amorphous SiO2 with 4.1 OH per nm², reaction O-H* + Ru(EtCp)2 → O-Ru(EtCp)* + EtCpH (Ru(EtCp)2 = bis(ethylcyclopentadienyl)ruthenium) at a full inhibitor layer of (diethylamino)trimethylsilane (bound by SiMe3(NEt2) + H* → SiC3H9* + C4H11N; 2.8 per nm²), 1.45 nm² cell, gas at 10 Pa | transition-state theory on HSE06-D3(BJ)//r2SCAN+rVV10 (remark: not checked against measurements; from a constrained structure, not a true saddle; one patch of a glass that a learned potential made; the slab has a lower form; with estimated vibrations) | log10(k/s⁻¹) from the adsorbed state at 250 °C: -45.4